{"formula": "Mg5SeS4", "sg": "I4/mmm", "case": "ion: Mg, by: vacancy, directions: 1", "xc": "a learned potential (on structures that it relaxed and DFT didn't)", "migration barrier for Mg by vacancies along the easiest path, by a learned potential [eV]": 1.10}